[rev-vdW-DF2] a single Cu adatom on bare β-Mo2N(001): nearest-neighbor Mo distance at the saddle point of the minimum-barrier hop = 2.42 Å, transition-state height above the clean surface's topmost atom, for the lowest-barrier hop = 2.06 Å, Bader charge at the transition state of the lowest-barrier hop = -0.18 e, size of the adatom's Hirshfeld spin moment at the activated state of the easiest hop = 0.00 μB
[r²SCAN+rVV10] single Cu adatom on the Mo(110) surface alloy with 25 at.% Ge in the outermost layer (remark: the added element's arrangement is assumed): closest Mo separation at the energetically most favourable adsorption site = 2.58 Å, adsorption height at the most stable site, measured from the clean surface's topmost atom = 1.73 Å, Bader charge at the most stable site = -0.24 e, Hirshfeld spin moment (absolute value) of the adsorbed atom at its global-minimum adsorption site = 0.00 μB
[r²SCAN+rVV10] single Cu atom adsorbed on a pseudomorphic Mo bilayer on Ta(110) (remark: the added element's arrangement is assumed): closest Mo separation at the energetically most favourable adsorption site = 2.49 Å, adsorption height at the most stable site, measured from the clean surface's topmost atom = 1.74 Å, Bader charge at the most stable site = -0.33 e, Hirshfeld spin moment (absolute value) of the adsorbed atom at its global-minimum adsorption site = 0.00 μB
[DFT (PBEsol)] a single Ru adatom on Cu(100) with Mo in a quarter of its top layer (remark: the added element's arrangement is assumed): closest Mo separation at the energetically most favourable adsorption site = 2.13 Å, adsorption height at the most stable site, measured from the clean surface's topmost atom = 1.44 Å, Bader charge at the most stable site = -0.20 e, Hirshfeld spin moment (absolute value) of the adsorbed atom at its global-minimum adsorption site = 0.19 μB